{"compound": "ordered Hg0.2Cd0.8Te", "space_group": "I-4m2", "system": "neutral tellurium vacancy", "method": "r2SCAN+rVV10", "change in total supercell magnetisation on introducing a vacancy [μB]": 0.00}